DFT results

tetragonal ordered Mg$_{0.5}$Cd$_{0.25}$Zn$_{0.25}$O (P-4m2, #115), P = 8 GPa / GGA-PBEsol (remark: without LO-TO splitting) / highest Γ-point phonon frequency: 646 cm⁻¹
PbZn4SeTe4 (I4/mmm) / HISS / theoretical electronic band gap: 0.00 eV
As4SeS3Cl4 (Cm) / r2SCAN+D3(BJ) / enthalpy of formation: -0.46 eV/atom
cubic Ca$_6$Se$_8$Zr (Fm-3m, #225), -1.5% biaxial strain parallel to (001) / HSE (remark: without LO-TO splitting) / highest Γ-point phonon frequency: 270 cm⁻¹
tetragonal Ga$_2$O$_6$Sr$_3$ (I4/mmm, #139) / optPBE-vdW / volume: 14.1 Å3/atom
cubic C$_3$GeSi$_4$ (P-43m, #215), -3% biaxial strain parallel to (001) / r²SCAN (remark: doubtful) / bulk resistivity at room temperature: 36.5 μΩ cm
tetragonal AlBaMg (I4/mmm, #139) / GGA-PBEsol / density of states N(E) averaged over approximately E$_F$ ± 0.2 eV: 0.699 states/eV per atom / isotropic shear modulus μ (Hill approximation): 15.07 GPa / E$_{Hill}$: 38.00 GPa / C11: 60.21 GPa / C12: 5.77 GPa / C13: 18.34 GPa
K2Li2TiSe4 (C222), +0.75% shear strain between [100] and [001] / r²SCAN (remark: without LO-TO splitting) / highest Γ-point phonon frequency: 449 cm⁻¹
triclinic Br$_3$ClI$_8$ (P1, #1) / rVV10 / incompressibility: 12 GPa
Ga4N3P (P3m1) / HSE (remark: without LO-TO splitting) / highest Γ-point phonon frequency: 682 cm⁻¹
tetragonal As$_2$CuGa$_3$Se$_2$ (P-4m2, #115) / LDA / volume: 21.7 Å3/atom
trigonal CaGaOP (P3m1, #156) / GGA-PBEsol / enthalpy of formation: -1.67 eV/atom
hexagonal N$_2$STa$_3$ (P6$_3$/mmc, #194) / GGA-PBEsol / incompressibility: 268 GPa
orthorhombic ordered Hf$_{0.5}$Zr$_{0.5}$MnFeP$_2$ (C222, #21) / HSE / theoretical electronic band gap: 0.00 eV
trigonal AsO$_6$PbV (P312, #149) / DD-RSH-CAM / theoretical electronic band gap: 2.15 eV
monoclinic Cu$_3$Rh$_2$ (C2/m, #12) / PET-OMat-S (machine-learned potential) / volume: 12.9 Å3/atom